{"formula": "Br₆CoMg₂", "sg": "P-31m, trigonal", "case": "2D form, 2 monolayers", "xc": "HSEsol", "IP [eV]": 7.83}
{"formula": "Al₉Cu₂Pt₄", "sg": "P-1, triclinic", "case": "neutral Al on the Cu site, vs. pure elements, 30 atoms/cell", "xc": "DFT-r2SCAN", "defect formation enthalpy ΔH_f [eV]": 1.27}
{"formula": "SSeW", "sg": "Pnma, orthorhombic", "case": "2D form, 1L", "xc": "SevenNet-0 (machine-learned potential)", "remark": "doubtful: it includes the strain energy of another functional's geometry", "formation energy [eV per atom]": -0.76}
{"formula": "AsGa₄In₄P₇", "sg": "Cm, monoclinic", "xc": "DFT-r2SCAN", "a [Å]": 13.43, "lattice constant b [Å]": 4.034, "length of lattice vector c [Å]": 13.97, "conventional unit cell angle β [deg]": 100.0}
{"formula": "AsIn₃P₂", "sg": "Cc, monoclinic", "case": "(010) facet, t_film = 6.3 Å", "xc": "DFT-r2SCAN", "surface energy γ [J/m2]": 0.69}
{"formula": "CoPd", "sg": "P3m1", "case": "Zn substituting for Co (site 1 of 6), 5.56% Zn", "xc": "r2SCAN+rVV10", "density of electronic states g(E) within roughly 0.4 eV on either side of the Fermi level [states/eV per atom]": 0.863, "spin polarization around the Fermi energy [%]": -55.00, "total spin magnetic moment of the cell [μB]": 37.7, "maximum site-projected spin moment [μB]": 2.082}
{"formula": "AlNb₂O₈Y", "sg": "C2, monoclinic", "xc": "SevenNet-0 (machine-learned potential)", "volume per atom [Å³ per atom]": 11.3}
{"formula": "SnTiZr", "sg": "P4/nmm, tetragonal", "case": "(101) facet, t_film = 10.6 Å", "xc": "DFT-HSE06", "work function φ [eV]": 2.78}
{"formula": "Al₂Cu₄TiZn", "sg": "P4/mmm, tetragonal", "case": "Zn-site Ga, 1/4 substitution", "xc": "r2SCAN+SOC", "substitution energy [eV]": 0.18}
{"formula": "HfMoO4", "sg": "I41/amd", "case": "(110) surface, 5.3 Å film", "xc": "N12", "net spin moment [μ_B/atom]": 0.33}
{"formula": "Co₂FeNi₂Pt₅", "sg": "P4/mmm, tetragonal", "xc": "rev-vdW-DF2", "density of electronic states g(E) within roughly 0.4 eV on either side of the Fermi level [states/eV per atom]": 1.258, "spin polarization around the Fermi energy [%]": -43.63, "maximum site-projected spin moment [μB]": 2.877}
{"formula": "ordered W₀.₇₅Mo₀.₂₅", "sg": "C2/m, monoclinic", "case": "Mo-site Ta, 1/8 substitution", "xc": "HSEsol", "density of electronic states g(E) within roughly 0.4 eV on either side of the Fermi level [states/eV per atom]": 0.351}
{"formula": "CuI₃", "sg": "P-1, triclinic", "xc": "HSE12s", "density of electronic states g(E) within roughly 0.4 eV on either side of the Fermi level [states/eV per atom]": 0.448}
{"formula": "CoFe₂Ni", "sg": "Pmmm, orthorhombic", "xc": "DFT-PBEsol", "a [Å]": 2.475, "lattice constant b [Å]": 3.487, "length of lattice vector c [Å]": 4.986, "density ρ [g/cm3]": 8.849, "nearest-neighbor distance averaged over all atoms [Å]": 2.472, "minimum atomic pair distance r_min [Å]": 2.472}
{"formula": "N₅O₂Zr₅", "sg": "C2/m, monoclinic", "case": "neutral O vacancy, supercell of 36 atoms", "xc": "DFT-r2SCAN", "average nearest-neighbor outward relaxation at the defect site [Å]": 0.006, "maximum atomic displacement in the host lattice [Å]": 0.130}
{"formula": "Ge₂MgSc₂", "sg": "P4/mbm, tetragonal", "case": "neutral Ge vacancy, vs. pure elements, 30 atoms/cell", "xc": "DFT-HSE06", "remark": "doubtful: it includes the strain energy of another functional's geometry", "defect formation enthalpy ΔH_f [eV]": 2.28}